DFT results

Cu2O (space group Pn-3m), interstitial As / DFT-r2SCAN (remark: this charge state isn't settled) / minimum As–O interatomic distance in charge state +3: 2.38 Å / minimum As–Cu interatomic distance in charge state +2: 2.40 Å
HfO2 (space group Pca21), As on O's site, on the 4a site with 3 Hf + 1 O neighbours at a mean 2.21 Å / DD-RSH-CAM / minimum As–O interatomic distance in charge state +7: 1.79 Å / Δr(As) from the lattice site, q = +7: 1.77 Å